Calculated properties

AlInTeO<sub>2</sub> in Cm; HSE06+D3(BJ); calculated band gap E<sub>g</sub> 0.00 eV
Cd2SnGeBi4 in Ama2; rMS-RPBEl (remark: doubtful: it includes the strain energy of another functional's geometry); heat of formation 0.14 eV/atom
Au<sub>2</sub>TlKI<sub>4</sub> in I222, -3.6% biaxial strain in the (010) plane; LAK (remark: doubtful); effective mass of electrons 0.68 m0
GaAlPt<sub>2</sub>Rh in Cmmm; r²SCAN; maximum first-shell Al–neighbour separation r<sub>max</sub> 2.586 Å
Mo<sub>4</sub>Al<sub>2</sub>Nb<sub>3</sub> in P-3m1; optB86b-vdW; density of states N(E) averaged over approximately E<sub>F</sub> ± 0.2 eV 0.659 states/eV per atom
Zr3GeO8 in I-42m; HSE; calculated direct gap E<sub>g</sub>,dir 5.981 eV
Al<sub>4</sub>Ni<sub>2</sub>IrRu in Pmm2, +1.5% biaxial strain in the (001) plane; TPSS; calculated band gap E<sub>g</sub> 0.00 eV
BiRhSe in P2<sub>1</sub>3, at 1.5 GPa; revTPSS; cell volume per atom 20.5 Å³/atom